## Y2Si3Ge3 [Amm2], 1 + 1 superlattice
vdW-DF results
near-Fermi-level density of states (DOS, window half-width ≈ 0.4 eV): 0.328 states/eV per atom

## Ru3AsP [P3m1], 3/3 superlattice
LDA results
near-Fermi-level density of states (DOS, window half-width ≈ 0.4 eV): 0.644 states/eV per atom

## FePtCo2Pd8 [Pm]
r2SCAN results
near-Fermi-level density of states (DOS, window half-width ≈ 0.4 eV): 0.837 states/eV per atom
DOS spin polarization near EF: -43.06 %
highest spin moment of any atom: 3.512 μ_B

## ZrTaSTe3 [P3m1]
HSE06+D3(BJ) results
near-Fermi-level density of states (DOS, window half-width ≈ 0.4 eV): 0.342 states/eV per atom

## ZrCoGe [Pnma]
MS-B86bl results
near-Fermi-level density of states (DOS, window half-width ≈ 0.4 eV): 0.676 states/eV per atom

## Co2ZrSiGe [Cmmm], 1 + 1 superlattice
r2SCAN results
near-Fermi-level density of states (DOS, window half-width ≈ 0.4 eV): 0.565 states/eV per atom

## Ba4Sr6PdPt [Pmmm], 1/1 superlattice
r2SCAN results
near-Fermi-level density of states (DOS, window half-width ≈ 0.4 eV): 0.959 states/eV per atom

## ZrTiSi [Pma2], 2 + 2 superlattice
PBEsol results
near-Fermi-level density of states (DOS, window half-width ≈ 0.4 eV): 0.813 states/eV per atom
G_Hill: 52.80 GPa
VRH-averaged elastic modulus E: 139.5 GPa
Poisson's ratio (Hill): 0.321
polycrystalline P-wave velocity: 6.114 km/s
polycrystalline transverse sound velocity: 3.138 km/s

## hcp In [P63/mmc]
PBEsol results
near-Fermi-level density of states (DOS, window half-width ≈ 0.4 eV): 0.468 states/eV per atom

## AlGaSnBi2 [P4/nmm], 1/1 superlattice
PBEsol+D3 results
near-Fermi-level density of states (DOS, window half-width ≈ 0.4 eV): 0.520 states/eV per atom

## BaCaSi4 [P6/mmm], 1/1 superlattice
optPBE-vdW results
near-Fermi-level density of states (DOS, window half-width ≈ 0.4 eV): 0.521 states/eV per atom

## LuScCu2Si2 [P-6m2], 2/2 superlattice
PBEsol results
near-Fermi-level density of states (DOS, window half-width ≈ 0.4 eV): 0.417 states/eV per atom

## Y4AlGaSn4 [Pmmm], 1/1 superlattice
BLYP results
near-Fermi-level density of states (DOS, window half-width ≈ 0.4 eV): 0.512 states/eV per atom

## La4MgAgPb2 [P4/nmm], 2/2 superlattice
r2SCAN results
near-Fermi-level density of states (DOS, window half-width ≈ 0.4 eV): 0.818 states/eV per atom

## HfTiV6 [P4mm], 1/1 superlattice
MN15-L results
near-Fermi-level density of states (DOS, window half-width ≈ 0.4 eV): 1.469 states/eV per atom

## CuCd5 [P4/mmm]
PBEsol results
near-Fermi-level density of states (DOS, window half-width ≈ 0.4 eV): 0.349 states/eV per atom